BaIn2BiSb in P-3m1, trigonal was studied in r2SCAN+rVV10, where its bulk modulus K equals 38 GPa.
Within r2SCAN+U, CoInO3 in P63mc is found to have a bulk modulus K of 185 GPa.
Within r²SCAN, MnRu2Ga2Ge in P4mm is found to have a bulk modulus K of 152 GPa.
Within r²SCAN, TlBiTe2 in R-3m, rhombohedral is found to have a bulk modulus K of 32 GPa.
Within r2SCAN+U, WO2 in Pmna is found to have a bulk modulus K of 154 GPa.
Within r²SCAN, YFe3Ir2 in P6/mmm, hexagonal is found to have a bulk modulus K of 154 GPa.
Ba3PbSe4 in Pm-3m, cubic was studied in r2SCAN+rVV10, where its bulk modulus K equals 43 GPa.
Within r²SCAN, Ti2V3H in I-4m2 is found to have a bulk modulus K of 123 GPa.